Calculated properties

Task: estimate the r²SCAN result for a tantalum-for-zirconium substitution complexed with a scandium-for-zirconium substitution in monoclinic ZrO2 (ground-state structure at each charge state q) (remark: not checked against measurements).
Answer: relaxation volume in charge state 0 -4.6 Å³, dE_f/dε for biaxial strain in the (001) plane, tension positive, q = 0 94 meV/% and strain derivative of the defect formation energy under uniaxial tension along [100], charge state 0 23 meV/%

Q: What does HISS give for an O vacancy near the interface of amorphous SiO2 on single-layer MoS2 (8.0 Å into the amorphous SiO2 from interface 1, total charge 0, reaction: Si-Si + H2 → Si-H + H-Si) (remark: one path at one site in one model; may include a change elsewhere in the stack; not checked against measurements)?
A: The energy of the reaction-path starting point relative to the neutral site and H2 at infinite separation is 0.25 eV, the saddle-point energy relative to the neutral site and H2 at infinite separation is 2.49 eV and the energy of the final state with respect to the neutral site plus free H2 is -0.97 eV.

Q: What does HSE give for a vacancy on the oxygen sublattice complexed with a nitrogen-for-oxygen substitution in zircon (ZrSiO4) (charge 0, spin 1/2, about Cs symmetry, nucleus: Zr with 6 O at 2.07 to 2.27 Å and 1 N at 2.12 Å, 3.06 Å from the atom with the most spin) (remark: this charge is never the stable one; the isotropic part is numerically unsure by about 3 MHz; the isotropic part lacks core polarization)?
A: The ⁹¹Zr hyperfine interaction tensor eigenvalue closest to zero is 8.84 MHz, the ⁹¹Zr principal hyperfine coupling constant of intermediate magnitude is 14.0 MHz and the largest-magnitude principal value of the ⁹¹Zr hyperfine tensor is 16.1 MHz.

Q: What does r²SCAN give for Sc on Ga's site in CuAu-I ordered InGaAs2 in P-4m2 (In and Ga in alternate (001) planes (the real alloy is mostly random), charge 0)?
A: The As Bader charge averaged over 4 atoms located 2.6 Å from the center of the defect is -0.95 e, the In Bader charge averaged over 8 atoms located 4.2 Å from the center of the defect is 0.70 e and the Ga Bader charge averaged over 4 atoms located 4.2 Å from the center of the defect is 0.69 e.

Task: estimate the PBEsol on HSE06 geometries result for a nickel-for-silicon substitution in Si2N2O in #36 (charge -1, spin 3/2, about C1 symmetry, nucleus: Si with 1 O at 1.63 Å and 3 N at 1.68 to 1.73 Å, 3.0 Å from the atom with the most spin).
Answer: Voronoi spin population of the atom 0.011 electrons

Q: What does r2SCAN+rVV10 give for the 8-formula-unit perovskite SrZrO3 cell containing 1 Mg and 2 Ta in place of Zr atoms (lowest-energy configuration found, zero stress, space group P-1, pseudocubic axes with a ≤ b ≤ c) (remark: not checked against measurements)?
A: The unit-cell edge length a is 4.054 Å, the b-axis lattice constant is 4.058 Å, the c is 4.064 Å, the formula unit volume V_fu is 66.86 Å³, the mean interoctahedral B–X–B bond angle is 158.8 degrees and the maximum absolute deviation of the lattice angles α, β, γ from 90° is 0.1 degrees.

Q: What does r2SCAN+rVV10 give for SrZrO3 (perovskite, 8 f.u. cell, 1 Ce in place of Zr) (P-1, stress-free) (remark: not checked against measurements)?
A: The average Sr bond length is 2.658 Å, the smallest nearest-neighbor distance around Sr is 2.467 Å, the ECoN(Sr) is 7.5, the largest strontium shift from the ideal position is 0.23 Å, the average Zr bond length is 2.103 Å and the smallest nearest-neighbor distance around Zr is 2.067 Å.

Q: What does RPBE give for germanium dangling bond with two Ge neighbors and one O neighbor, near the interface between Ge(001) and HfO2 (0.4 Å into the Ge from interface 2, the lower (001) face of Ge against HfO2, total charge 0, reaction: Ge• + H2O → Ge-OH + H) (remark: one path at one site in one model; the start was held apart, and is no minimum; the released atom ends up bonded, not free; may include a change elsewhere in the stack; more than one step, with one saddle converged; the path dips below its start; not checked against measurements)?
A: The energy barrier from the initial state to the transition state is 0.75 eV.

Q: What does PBEsol ΔSCF on r2SCAN+rVV10 geometries give for an I atom (in H2ISi; bonded to Si; accepting 2 H bonds from O) of reacted SiH2I2 (split into H2ISi (on O) and I (on Ti)) on OH-terminated anatase TiO2(001) (4.7 terminal OH nm⁻²) (0.78 nm⁻² coverage) (remark: its lab check passed, but had no case like this; the real surface's full reconstruction is left out; other products may be lower)?
A: The I 3d5/2 core-level binding energy (CLBE, from the surface's pre-adsorption vacuum level, aligned to one measured peak) is 625.39 eV.

Q: What does HSE06 on r2SCAN geometries give for R3m InGaZnO4 with 11.1% of the Ga atoms replaced by Mn (1.4×10²¹ cm⁻³) (layered Ga/Zn ordering, periodically repeated neutral impurities, r2SCAN lattice of the pure host crystal, spin-orbit coupling not included) (remark: not checked against measurements; one dopant per cell can't show mixed charge states)?
A: The number of free charge carriers in the host bands per impurity atom is 0.00.

Task: estimate the PBEsol ΔSCF on r2SCAN+rVV10 geometries result for a surface W atom (bonded to 10 W, and to N and Sn of the adsorbate; 0.2 Å above the adsorbate-free surface's top heavy atom; one of 2 alike) beside intact adsorbed Sn(NMe2)4 on pristine W(110) (0.88 nm⁻² coverage) (remark: its lab check passed, but had no case like this; at best metastable, as a reacted form is lower).
Answer: W 4f7/2 binding energy (referenced to the Fermi level, calibrated to one measured line) 31.35 eV and ΔBE(W 4f7/2) vs. the substrate peak -0.04 eV

Q: What does r²SCAN give for O_i at the 30° As-core Shockley partial in BAs in #216 (Burgers vector 1/6⟨112⟩, line along ⟨110⟩, glide plane (111), core structure: glide set, with its core atoms paired along the line, one defect per 13.5 Å of line) (remark: this method missed its lab check in Si; the clean dislocation would itself be charged)?
A: The defect–dislocation interaction energy at defect charge q = 0, with attraction counted as positive is 1.77 eV.

Q: What does r2SCAN+rVV10//rev-vdW-DF2 give for the reaction NiCp(NO)* → Ni(NO)* + (Cp)* on Al-terminated NiAl(100) (remark: this method puts whole depositions too far uphill; an adsorbate's ring lies on the surface, and has nearly left its metal)?
A: The reaction energy for separately adsorbed reactants and products is -0.15 eV.

Q: What does RPBE//rev-vdW-DF2 give for SiH3CH3* → CH3* + SiH3* on silicon-terminated tetragonal MoSi2(112) with 16.9 preadsorbed F/nm² (A = 1.24 nm²) (remark: the layer has a lower arrangement that the search missed; the surface itself rearranges; the layer rearranges into a higher form than its reference, and a lower one may exist; may include a further rebuilding of the surface)?
A: The TS energy vs. gas-phase reactant is 4.55 eV.

Task: estimate the LAK on r2SCAN geometries result for a Zn atom (bonded to 3 O; to 4 O without the defect; 3.11 Å from the defect) at an O vacancy holding one H (charge +1; as H on metal; the missing O was bonded to 4 Zn; nearest metals Zn at 1.9 Å, Zn at 2.0 Å, Zn at 2.1 Å, Zn at 2.1 Å and Zn at 3.5 Å) in amorphous In-Zn-O with In:Zn = 1:5 (remark: such values missed their lab check; a learned potential made the glass).
Answer: C_Q(⁶⁷Zn) 57.9 MHz

Q: What does r2SCAN+rVV10 give for polar o-HfO2 with 6.25% of the cations replaced by Ca and 3.12% of the O sites left vacant as compensation ((111)-oriented film at +2% biaxial strain, single Hf30Ca2O62 special quasirandom structure)?
A: The mean polar displacement of the anions from their fluorite sites is 0.243 Å.

Q: What does r2SCAN+rVV10 with HSE06 band edges give for an iodine-for-selenium substitution in orthorhombic Sb2Se3 (Wyckoff position 4c, coordinated by 3 Sb at an average distance of 2.76 Å, most favourable growth conditions, Δμ_I = -1.06 eV and Δμ_Se = -0.48 eV relative to the elemental phases) (remark: a lower state may be missing; not checked against measurements)?
A: The formation energy at the VBM for charge state +1 is 0.00 eV, the formation energy at the VBM for charge state -1 is 2.31 eV and the formation energy with the Fermi level at midgap is 0.71 eV.

Q: What does harmonic transition-state theory on optB88-vdW//rev-vdW-DF2 give for the reaction Rh(C2H4)2(acac)* → Rh(C2H4)(acac)* + C2H4* on Rh(111) precovered with 10.2 O per nm² (1.57 nm² cell, acac: acetylacetonate) (remark: the same calculation in rev-vdW-DF2 missed its lab check on clean surfaces' barriers; any barrier to entering the layer is left out; may be too fast, as any rise to the separated fragments isn't counted)?
A: The log10 γ (reaction probability per gas-phase collision with the surface, no blocking by the layer, 300 °C) is 0.0.

Task: estimate the HSE06 + one-dimensional multiphonon theory result for B on Si's site in 3C-SiC in F-43m (net spin 1 μB at charge 0 and 0 μB at charge -1) (remark: from an extrapolated curve; near or past the s-wave limit, so it only shows fast capture; such values missed their lab check badly, and real capture can be far faster).
Answer: direct multiphonon-emission cross section for valence-band hole capture at 300 K, q = -1 6.2e-13 cm², direct multiphonon-emission cross section for valence-band hole capture at 150 K, q = -1 1.2e-12 cm², direct multiphonon-emission cross section for valence-band hole capture at 450 K, q = -1 4.2e-13 cm², hole capture coefficient C_p at 300 K by direct multiphonon capture, initial charge state -1 5.5e-06 cm³/s and E_a(σ_p) near 300 K, q = -1 before capture -0.03 eV

Q: What does HSE06 on r2SCAN geometries give for an O atom (bonded to 1 Ga and 2 Zn; 3.21 Å from the defect) at interstitial H (charge -1; as a hydroxyl; nearest metals Zn at 2.3 Å, Ga at 2.4 Å, Ga at 2.5 Å, Ga at 2.7 Å and Ga at 2.8 Å) in amorphous Ga-Zn oxide (Ga:Zn = 2:1) (remark: such values missed their lab check; a learned potential made the glass; metals trap two of the electrons; includes a lasting rearrangement of the glass)?
A: The NQCC C_Q for ¹⁷O is 4.57 MHz.

Q: What does GGA-PBEsol give for a cluster of 4 Nb atoms on a WS2 monolayer (putative global minimum, unreacted with the surface) (remark: the same calculation in r2SCAN+rVV10 missed its lab check)?
A: The formation energy per atom with respect to bulk metal is 2.69 eV and the E_frag (2 + 2 atoms, fragments adsorbed) is 3.57 eV.

Q: What does LAK on r2SCAN geometries give for an O atom (bonded to 1 Ga and 2 Zn at 1.81 to 1.95 Å) in amorphous Ga-Zn oxide (Ga:Zn = 1:1) (defect-free, quenched sample 4) (remark: such values missed their lab check; a learned potential made the glass)?
A: The NQCC C_Q for ¹⁷O is 4.54 MHz.

Q: What does r2SCAN ΔSCF on r2SCAN+rVV10 geometries give for a surface O atom (bonded to Si, and to Zr of the adsorbate; 0.4 Å below the adsorbate-free surface's top heavy atom) beside the adsorbed product of the step O-Zr(NEtMe)3* + O3 → O-Zr(NEtMe)2(NMeCHMe-OOOH)* (earlier: Zr(NEtMe)4 binds at O-H and loses NEtMe as HNEtMe) on silanol-terminated SiO2 (α-cristobalite, (101) face) with 4.9 single ≡Si–OH sites per nm² (0.61 nm⁻² coverage) (remark: its lab check passed, but had no case like this; the product may have lower forms)?
A: The O 1s core-level binding energy (CLBE, from the surface's pre-adsorption vacuum level, aligned to one measured peak) is 536.11 eV, the ΔBE(O 1s) vs. the substrate peak is -1.86 eV, the initial-state contribution to the substrate-referenced oxygen 1s binding-energy shift is -1.09 eV and the relaxation contribution to the O 1s chemical shift with respect to the substrate peak is -0.77 eV.

Q: What does LAK on r2SCAN geometries give for an O atom (bonded to 3 Ga; 3.39 Å from the defect) at an O vacancy holding one H (charge -1; as H on metal; the missing O was bonded to 3 Ga; nearest metals Ga at 1.8 Å, Ga at 1.8 Å, Ga at 2.5 Å, Ga at 3.4 Å and Ga at 3.7 Å) in amorphous Ga-Zn-O with Ga:Zn = 5:1 (remark: such values missed their lab check; a learned potential made the glass; metals trap two of the electrons)?
A: The NQCC C_Q for ¹⁷O is 4.42 MHz.

Task: estimate the r²SCAN result for H interstitial in an amorphous In-Sn mixed oxide (In:Sn = 9:1 by moles of metal) (153-atom model no. 1, E_F = E_CBM, chemical potential from ½H2) (remark: a learned potential made the glass; not checked against measurements; includes a lasting rearrangement of the glass).
Answer: formation energy of the charge -1 defect at its most stable site as an OH group with two electrons trapped alongside 0.86 eV

Q: What does r2SCAN-D4/SMD//B3LYP-D4 give for acidic Al–As hydrolysis (cluster: Al(OH)2(H2O)-AsH2, model for: AlAs, etchant: aq. H3O⁺) (3 extra explicit H2O, [etchant] = 1 M, hydrolysis pathway) (remark: this method missed its lab check; includes the metal's uptake of water; the metal may hold too few waters)?
A: The Gibbs free energy of association of the separated reactants into the reactant complex at 25 °C is -19.5 kJ/mol, the free energy of the activated complex relative to the isolated reactants, Al-As rupture and H transfer, 25 °C is 26.5 kJ/mol and the relative free energy of the product complex (PC) at 25 °C, with the sum of the isolated reactants set to zero is -82.1 kJ/mol.

Task: estimate the r2SCAN ΔSCF on r2SCAN+rVV10 geometries result for a surface Hf atom (bonded to 6 O, and to N of the adsorbate; 1.5 Å below the adsorbate-free surface's top heavy atom; one of 2 alike) beside the adsorbed product of the step O-H* + Ta(NtBu)(NEt2)3 → O-Ta(NtBu)(NEt2)2* + HNEt2 on OH-terminated m-HfO2(-111) (terminal OH: 2.3 nm⁻², bridging OH: 2.3 nm⁻²) (0.76 nm⁻² coverage) (remark: its lab check passed, but had no case like this; the product may have lower forms; less sure for a transition metal in a compound).
Answer: ΔBE(Hf 4f7/2) vs. the substrate peak -0.13 eV, initial-state contribution to the substrate-referenced hafnium 4f7/2 binding-energy shift -0.07 eV and relaxation contribution to the Hf 4f7/2 chemical shift with respect to the substrate peak -0.06 eV

Q: What does rev-vdW-DF2 give for interstitial N in the Ti(0001) subsurface (energetically most favourable site up to 2.15 Å into the slab, at 1.9 N atoms per square nanometre) (remark: this method missed its lab check on pure metals; magnetic, but relaxed without spin)?
A: The incorporation energy of N with μ_N = E(NH3) − 3/2 E(H2) (gas-phase molecules, negative when exothermic) is -2.77 eV and the energy difference ΔE with respect to N at the surface adsorption site is -0.51 eV.

Task: estimate the transition-state theory on RPBE with r2SCAN+rVV10's prefactor result for a Ga monomer on Ru(0001) (remark: the same calculation in r2SCAN+rVV10 missed its lab check on barriers; only a scale, as the barrier is under 3 kT).
Answer: per-path rate constant for hopping in the lowest-barrier direction at 250 °C 1.5e+11 s⁻¹ and per-path rate constant for hopping in the lowest-barrier direction at 400 °C 2.7e+11 s⁻¹

Q: What does r2SCAN+rVV10 give for S/NiSi(010) (coverage 0.9 atoms nm⁻², clean starting surface, Pnma cell with b shortest) (cell area 1.13 nm²) (remark: a rebuilt layer, which a real surface needn't reach; from a provisional projection; the starting surface has a lower form)?
A: The initial-state average ICOHP of the back bonds to Si left unbroken, for surface Ni that gains 1 added S neighbors is -1.97 eV and the average Ni-Si back-bond ICOHP after surface modification (unbroken bonds, surface Ni with 1 added S) is -2.08 eV.

Task: estimate the r2SCAN+rVV10 result for CO2 adsorbed on fluorinated wurtzite ZnO(10-10), with 11.9 F per nm² (coverage 0.75 per nm², intact) (remark: not checked against measurements; the surface is metastable, as it has a lower form).
Answer: adsorption energy (negative if bound) -0.39 eV

Q: What does RPBE give for GB diffusion of H in the Σ5 (310)[001] symmetric tilt GB of fcc Al (remark: the same calculation in r2SCAN missed its lab check)?
A: The segregation energy referenced to the solute's lowest-energy site in bulk Al (negative values favor segregation) is -0.27 eV.